Simulation summary

HfCl$_{4}$-adsorbed slab of hydroxylated tetragonal SrTiO$_{3}$(001), SrO-ended, with 3.3/nm² OH bridging pairs of Sr and 3.3/nm² lattice OH, molecularly adsorbed at 0.83 per nm² by r²SCAN+rVV10 (remark: not checked against measurements; the real surface's reconstruction is left out; the surface is metastable, as it has a lower form; a bond of the surface opens) -> binding energy to the surface (negative if bound) -4.20 eV
one W atom on free-standing monolayer h-BN with a single B vacancy whose 3 rim atoms are replaced by O, at the transition state for passing through by r²SCAN+rVV10 (remark: the top is a crossing of two electronic states) -> out-of-plane distance from the center plane of the sheet 0.15 Å, Bader effective charge of W, positive for electron loss 1.32 e, m$_{Hirshfeld}$(W) 1.83 μB, M$_{tot}$ 2 μB, shortest tungsten–oxygen distance 1.99 Å, shortest tungsten–boron distance 2.04 Å
gas-phase silylation WH2Cp2 + Si2H6 → WH(SiH3)Cp2 + SiH4 by ωB97X-D3(BJ) -> reacting W-H bond length in reactant 1 1.70 Å, BO_Mayer(W–H) of the reacting bond in reactant 1 0.90, Hirshfeld charge of W in the first reactant 0.17 e, d(Si–Si) of the reacting bond in the second reactant 2.33 Å, Mayer bond order for the Si-Si bond of the second reactant that undergoes reaction 0.95, Hirshfeld atomic charge of Si at the reaction center in reactant 2 0.2 e
N on O's site with added H near the interface of amorphous Al2O3 on amorphous InGaZn4O7, 6.4 Å into the amorphous InGaZn4O7 from interface 1 by TASK (remark: one site in one model; shallow levels aren't counted; includes a wider rearrangement of the stack) -> stable charge state q at E$_{F}$ = E$_{V}$ (amorphous InGaZn$_{4}$O$_{7}$) 4 e, charge state of lowest formation energy at the conduction band minimum of amorphous InGaZn$_{4}$O$_{7}$ 0.00 e